DFT results

hydroxylated m-HfO$_2$($\bar{1}$11) with 2.3 terminal and 2.3 bridging OH per nm², reaction O-H* + BCl3 → O-BCl2* + HCl (first ligand exchange), 1.31 nm² cell by HSE06-D3(BJ)//r²SCAN+rVV10 (remark: r2SCAN+rVV10 missed its lab check on barriers; a higher saddle may lie on the way; other bonds change too; the path ends above the lowest product, and the step's own rise may be far lower; the saddle may be that of another motion) -> effective barrier with desorption included (largest climb from any state to a later one along the reaction path) 1.26 eV